Simulation summary

Q: What does r²SCAN give for C_O–W_Hf in HZO (HfZrO₄) [Pc] (ordered alloy, lowest-energy configuration for each charge state) (remark: not checked against measurements)?
A: The algebraically smallest eigenvalue of Pij, the elastic dipole tensor, in the -2 charge state with EF at the valence-band edge (positive if the crystal expands) is 3.5 eV, the intermediate principal double-force moment of the defect (elastic dipole, positive = expansive), charge -2, Fermi level at the top of the valence band is 10.4 eV and the highest elastic dipole principal value for the defect with charge -2, Fermi level at the top of the valence band (expansion positive) is 16.6 eV.

Q: What does r²SCAN give for Sn_Si–Oᵢ in α-quartz silica [P3₂21] (lowest-energy configuration for each charge state) (remark: the supercell may bias an open shell's anisotropy; not checked against measurements)?
A: The algebraically smallest eigenvalue of Pij, the elastic dipole tensor, in the +1 charge state with EF at the valence-band edge (positive if the crystal expands) is 0.1 eV, the intermediate principal double-force moment of the defect (elastic dipole, positive = expansive), charge +1, Fermi level at the top of the valence band is 5.1 eV and the highest elastic dipole principal value for the defect with charge +1, Fermi level at the top of the valence band (expansion positive) is 12.6 eV.

Task: estimate the DD-r²SCAN result for Si_Y–V_Y in bixbyite yttria (lowest-energy configuration for each charge state) (remark: not checked against measurements).
Answer: algebraically smallest eigenvalue of Pij, the elastic dipole tensor, in the -2 charge state with EF at the valence-band edge (positive if the crystal expands) -9.2 eV, intermediate principal double-force moment of the defect (elastic dipole, positive = expansive), charge -2, Fermi level at the top of the valence band -1.5 eV and highest elastic dipole principal value for the defect with charge -2, Fermi level at the top of the valence band (expansion positive) 0.4 eV

Q: What does HSE give for Ba_Hf–V_O in monoclinic hafnia [P2₁/c] (lowest-energy configuration for each charge state) (remark: not checked against measurements)?
A: The minimum principal component of the elastic dipole tensor for q = 0 (positive = expansive) is 9.0 eV, the intermediate eigenvalue of the elastic dipole tensor in charge state 0 (positive for lattice expansion) is 12.3 eV and the highest principal component of the elastic dipole tensor, P_max (charge state 0, positive for expansion of the host) is 22.0 eV.

Task: estimate the DD-r²SCAN result for Ga on Si's site next to interstitial H in 4H-SiC [P63mc] (in its lowest form at each charge) (remark: not checked against measurements).
Answer: minimum principal component of the elastic dipole tensor for q = 0 (positive = expansive) 6.9 eV, intermediate eigenvalue of the elastic dipole tensor in charge state 0 (positive for lattice expansion) 11.3 eV and highest principal component of the elastic dipole tensor, P_max (charge state 0, positive for expansion of the host) 14.5 eV

Q: What does r²SCAN give for O on N's site next to Zn on Ga's site in wurtzite GaN [P63mc] (in its lowest form at each charge) (remark: not checked against measurements)?
A: The minimum principal component of the elastic dipole tensor for q = 0 (positive = expansive) is 1.6 eV, the intermediate eigenvalue of the elastic dipole tensor in charge state 0 (positive for lattice expansion) is 1.8 eV and the highest principal component of the elastic dipole tensor, P_max (charge state 0, positive for expansion of the host) is 2.1 eV.

Task: estimate the HSE result for Y_Al–V_Al in theta-aluminum oxide (at the global minimum of its migration energy profile) (remark: a rival form or path lies close; not checked against measurements).
Answer: algebraically smallest eigenvalue of Pij, the elastic dipole tensor, in the -3 charge state with EF at the valence-band edge (positive if the crystal expands) -6.8 eV, intermediate principal double-force moment of the defect (elastic dipole, positive = expansive), charge -3, Fermi level at the top of the valence band 19.0 eV and highest elastic dipole principal value for the defect with charge -3, Fermi level at the top of the valence band (expansion positive) 31.5 eV

Q: What does HSE give for Ag_Zn–F_O in zinc oxide (ZnO) (lowest-energy configuration for each charge state) (remark: not checked against measurements)?
A: The minimum principal component of the elastic dipole tensor for q = 0 (positive = expansive) is 9.8 eV, the intermediate eigenvalue of the elastic dipole tensor in charge state 0 (positive for lattice expansion) is 10.1 eV and the highest principal component of the elastic dipole tensor, P_max (charge state 0, positive for expansion of the host) is 10.3 eV.